First-principles data

Formula, Symmetry, Functional, Result
Rh2Ni2AsP, P4mm, GGA-PBEsol, lattice constant a 3.509 Å; c-axis length 5.986 Å; theoretical density 9.665 g/cm^3; nearest-neighbor distance averaged over all atoms 2.284 Å; mean Rh NN distance 2.299 Å
Rh2PdAl3, P4/mmm, r²SCAN, lattice constant a 2.944 Å; c-axis length 9.393 Å